Calculated properties

HSE06, with r2SCAN's spin-orbit correction predicts that tetragonal GaInBaS4 (No. 82) (wavelength: 266, thickness: 1200, diameter: 40, bias: 3, gap: HSE06, bands: semilocal) has a computed energy gap of the photodiode's absorbing layer of 3.38 eV. HSE06, with r2SCAN's spin-orbit correction predicts that cubic boron antimonide (wavelength: 266, thickness: 1000, diameter: 30, bias: 2, gap: HSE06, bands: semilocal) has a computed energy gap of the photodiode's absorbing layer of 1.13 eV. HSE06, with r2SCAN's spin-orbit correction gives Sr2LaAlGe2O9 (P3m1) (wavelength: 248, thickness: 2000, diameter: 50, bias: 3, gap: HSE06, bands: semilocal) a computed energy gap of the photodiode's absorbing layer of 3.78 eV. HSE06, with r2SCAN's spin-orbit correction gives triclinic PaBi3Ca2Sr2O12 (No. 1) (wavelength: 580, thickness: 600, diameter: 10, bias: 0.5, gap: HSE06, bands: semilocal) a computed energy gap of the photodiode's absorbing layer of 1.36 eV. HSE06, with r2SCAN's spin-orbit correction gives PbSb2O6-type calcium metaantimonate (No. 162) (wavelength: 193, thickness: 2000, diameter: 80, bias: 5, gap: HSE06, bands: semilocal) a computed energy gap of the photodiode's absorbing layer of 4.79 eV. HSE06, with r2SCAN's spin-orbit correction gives orthorhombic SnMgSbAs (No. 24) (wavelength: 850, thickness: 1000, diameter: 20, bias: 1, gap: HSE06, bands: hse06, electron mobility: 4241, hole mobility: 324) (remark: with an input set by hand) a computed energy gap of the photodiode's absorbing layer of 0.75 eV. HSE06, with r2SCAN's spin-orbit correction predicts that tetragonal GaSbS4 (No. 82) (wavelength: 355, thickness: 2000, diameter: 80, bias: 5, gap: HSE06, bands: semilocal) has a computed energy gap of the photodiode's absorbing layer of 2.79 eV. HSE06, with r2SCAN's spin-orbit correction gives Ba4P6N12S (I-43m) (wavelength: 248, thickness: 2000, diameter: 50, bias: 3, gap: HSE06, bands: semilocal) a computed energy gap of the photodiode's absorbing layer of 4.76 eV. HSE06, with r2SCAN's spin-orbit correction predicts that orthorhombic ZrBi2O4F2 (No. 41) has a computed energy gap of the photodiode's absorbing layer of 3.78 eV. HSE06, with r2SCAN's spin-orbit correction predicts that rhombohedral IrRhSe3 (No. 148) (wavelength: 980, thickness: 1500, diameter: 20, bias: 2, gap: HSE06, bands: hse06) has a computed energy gap of the photodiode's absorbing layer of 0.62 eV. HSE06, with r2SCAN's spin-orbit correction gives monoclinic SnGaLaSrO6 (No. 4) (wavelength: 248, thickness: 2000, diameter: 50, bias: 3, gap: HSE06, bands: semilocal) a computed energy gap of the photodiode's absorbing layer of 4.39 eV. HSE06, without spin-orbit coupling gives orthorhombic aluminum nitride (No. 58) (wavelength: 170, thickness: 2000, diameter: 80, bias: 5, gap: HSE06, bands: semilocal) a computed energy gap of the photodiode's absorbing layer of 5.43 eV. HSE06, with r2SCAN's spin-orbit correction gives monoclinic In2SbSe2 (No. 12) (wavelength: 980, thickness: 1000, diameter: 20, bias: 1, gap: HSE06, bands: hse06) a computed energy gap of the photodiode's absorbing layer of 1.03 eV. HSE06, with r2SCAN's spin-orbit correction gives monoclinic BiSrO3 (No. 14) a computed energy gap of the photodiode's absorbing layer of 1.27 eV. HSE06, with r2SCAN's spin-orbit correction gives Ga7GeAs3S4 (Pm) (wavelength: 530, thickness: 600, diameter: 10, bias: 0.5, gap: HSE06, bands: semilocal) a computed energy gap of the photodiode's absorbing layer of 1.41 eV. HSE06, with r2SCAN's spin-orbit correction predicts that LaLuO3 (Pnma) has a computed energy gap of the photodiode's absorbing layer of 6.16 eV. HSE06, with r2SCAN's spin-orbit correction gives monoclinic GaYLuSbO7 (No. 15) (wavelength: 248, thickness: 2000, diameter: 50, bias: 3, gap: HSE06, bands: semilocal, hole mobility: 2.5) (remark: with an input set by hand) a computed energy gap of the photodiode's absorbing layer of 4.81 eV. HSE06, with r2SCAN's spin-orbit correction gives rhombohedral Mg2TlSbO6 (No. 148) a computed energy gap of the photodiode's absorbing layer of 3.10 eV. HSE06, with r2SCAN's spin-orbit correction predicts that tetragonal Bi2LaO3Cl3 (No. 129) (wavelength: 248, thickness: 2000, diameter: 80, bias: 5, gap: HSE06, bands: semilocal) has a computed energy gap of the photodiode's absorbing layer of 2.99 eV. HSE06, without spin-orbit coupling gives SiS2 (Ibam) (wavelength: 248, thickness: 2000, diameter: 50, bias: 3, gap: HSE06, bands: semilocal) a computed energy gap of the photodiode's absorbing layer of 4.26 eV. HSE06, with r2SCAN's spin-orbit correction gives YBiGaSbO7 (Ima2) (wavelength: 248, thickness: 2000, diameter: 50, bias: 3, gap: HSE06, bands: semilocal) a computed energy gap of the photodiode's absorbing layer of 4.11 eV. HSE06, with r2SCAN's spin-orbit correction gives ZnGaAlO4 (Imma) (wavelength: 213, thickness: 1000, diameter: 30, bias: 2, gap: HSE06, bands: semilocal) a computed energy gap of the photodiode's absorbing layer of 5.08 eV. HSE06, with r2SCAN's spin-orbit correction predicts that tetragonal indium disilicate (No. 92) (wavelength: 248, thickness: 2000, diameter: 80, bias: 5, gap: HSE06, bands: semilocal) has a computed energy gap of the photodiode's absorbing layer of 4.70 eV. HSE06, with r2SCAN's spin-orbit correction predicts that Ca2AsI (R-3m) has a computed energy gap of the photodiode's absorbing layer of 2.09 eV. HSE06, with r2SCAN's spin-orbit correction predicts that Ge5Si11 (P1) has a computed energy gap of the photodiode's absorbing layer of 1.04 eV. HSE06, with r2SCAN's spin-orbit correction predicts that cubic Si11As4 (No. 216) (wavelength: 850, thickness: 600, diameter: 5, bias: 1.2, gap: HSE06, bands: hse06, electron mobility: 1000, hole mobility: 120) (remark: with an input set by hand) has a computed energy gap of the photodiode's absorbing layer of 1.04 eV. HSE06, with r2SCAN's spin-orbit correction gives rhombohedral HfGe2N4 (No. 166) (wavelength: 450, thickness: 2000, diameter: 50, bias: 3, gap: HSE06, bands: semilocal) a computed energy gap of the photodiode's absorbing layer of 2.62 eV. HSE06, with r2SCAN's spin-orbit correction gives MgAl2SnAs4 (I-4) (wavelength: 670, thickness: 2500, diameter: 30, bias: 5, gap: HSE06, bands: semilocal) a computed energy gap of the photodiode's absorbing layer of 1.42 eV. HSE06, with r2SCAN's spin-orbit correction gives tetragonal Bi2Ba3O6 (No. 139) a computed energy gap of the photodiode's absorbing layer of 1.04 eV. HSE06, without spin-orbit coupling predicts that monoclinic MgSi16O32 (No. 10) has a computed energy gap of the photodiode's absorbing layer of 3.25 eV. HSE06, without spin-orbit coupling predicts that tetragonal BeZnO2 (No. 122) (wavelength: 193, thickness: 1200, diameter: 40, bias: 3, gap: HSE06, bands: semilocal) has a computed energy gap of the photodiode's absorbing layer of 4.62 eV. HSE06, with r2SCAN's spin-orbit correction and a shift set by hand predicts that Rb2MgH4 (I4/mmm) (wavelength: 248, thickness: 2000, diameter: 50, bias: 3, gap: HSE06, bands: semilocal, shift: 0.27) (remark: with an input set by hand) has a computed energy gap of the photodiode's absorbing layer of 4.55 eV.